Calculated properties

chlorine [#64], at a pressure of 1.5 GPa / r2SCAN+D3(BJ) (remark: doubtful) / mean electron mass 3.27 electron masses
La5AuS8 [I-4] / DFT (PBEsol) / mean electron mass 0.78 electron masses
boron triiodide [#176], at a pressure of 2 GPa / TASK / mean electron mass 1.45 electron masses
CsLiOsO₄ [#82] / DFT (r2SCAN) / mean electron mass 8.88 electron masses
chalcopyrite ZnGeP2 [I-42d], -1.5% biaxial strain in the (110) plane / WC (remark: doubtful) / mean electron mass 0.37 electron masses
C₁₀H₁₀Br₂N₂ [#2], at a pressure of 3 GPa / DFT-LDA / mean electron mass 2.02 electron masses
magnesium titanate [#155], R32-ordered, unlike-pair fraction 12% / DFT (PBEsol) (remark: doubtful) / mean electron mass 3.38 electron masses
Bi₃AlO₆ [#146], at a pressure of 9 GPa / DFT (PBEsol) / mean electron mass 1.03 electron masses
YBrClI [#2], +1% [010] uniaxial strain / rVV10 / mean electron mass 1.20 electron masses
CaCO3 [Pmmn], on the lattice of SrCO3 / hybrid DFT (HSE06) (remark: doubtful) / mean electron mass 2.15 electron masses
Sr₂ZnO₂Cl₂ [#12] / DFT-LDA / mean electron mass 0.40 electron masses
Ca₂AuO₂Cl [#166], +2% (0001) biaxial strain, out-of-plane dimension fixed / hybrid DFT (HSE06) / mean electron mass 0.55 electron masses
C₁₈H₁₆S₂ [#14], at a pressure of 4.5 GPa / optB88-vdW / mean electron mass 2.35 electron masses
BaSrIn4O8 [P-31m] / WC / mean electron mass 0.26 electron masses
SnTeS₄ [#10], +1.5% [100]/[010] shear strain / rev-vdW-DF2 / mean electron mass 0.37 electron masses
CaBiSe₂Br [#12], +1.5% biaxial strain parallel to (001) / DFT (r2SCAN) / mean electron mass 0.32 electron masses